DFT (r2SCAN) run on CsTi3O(PO4)(P2O7)2 (No. 8) finished: static k value = 12
DFT (r2SCAN) run on Rb2PaF7 (C2/c) finished: static k value = 11
DFT (r2SCAN) run on Al5As3S3 (No. 25) finished: static k value = 9
DFT (r2SCAN) run on yttrium calcium oxyborate (Ca4YO(BO3)3) (No. 8) finished: static k value = 10 [experiment: static permittivity = 12 (single crystal, 298 K, 22 component)]
PBEsol+U run on orthorhombic CaVO3 (Pnma) finished: static k value = 53
DFT (r2SCAN) run on LiMgPO4 (Pnma) finished: static k value = 7 [experiment: static permittivity = 6.4 (ceramic, sintered at 950 C for 2 h)]
r2SCAN+U+rVV10 and HSE06 run on Tl2MnF5·H2O (No. 63) finished: static k value = 13
DFT (r2SCAN) run on SrGa2As2O7 (No. 155) finished: static k value = 9
r2SCAN and r2SCAN+rVV10 run on Ga2TeS2 (I41md) finished: static k value = 9
DFT (r2SCAN) run on CaPdTeO6 (No. 163) finished: static k value = 10
r2SCAN and PBEsol+U run on wurtz-kesterite Li2CoSnS4 finished: static k value = 8
r2SCAN+U and HSE06 run on MgZnNiF6 (No. 163) finished: static k value = 6
DFT (r2SCAN) run on half-Heusler YNiBi (F-43m) finished: static k value = 22
r2SCAN+U and HSE06 run on Sr2MnSbO6 (No. 87) finished: static k value = 17
r2SCAN and r2SCAN+rVV10 run on CuAuAl2Te4 (No. 82) finished: static k value = 11
r2SCAN+rVV10 and HSE06 run on BaMn2Bi2 (No. 139) finished: static k value = 23
r2SCAN and r2SCAN+rVV10 run on CsDyZnTe3 (No. 63) finished: static k value = 12
PBEsol+U run on LaMoO4 (No. 15) finished: static k value = 24
DFT (r2SCAN) run on Nd2Sn2O7 (Fd-3m) finished: static k value = 17
DFT (r2SCAN) run on rock-salt strontium oxide (No. 225) finished: static k value = 17 [experiment: static permittivity = 13.3 (273 K, at 2 MHz)]
DFT (r2SCAN) run on Ca3P4 (No. 43) finished: static k value = 16
DFT (r2SCAN) run on wurtzite-stannite Cu2CdSiS4 finished: static k value = 9
r2SCAN+U and HSE06 run on ZnGaVO4 (No. 12) finished: static k value = 11
r2SCAN and r2SCAN+rVV10 run on In2GeS (I-42d) finished: static k value = 17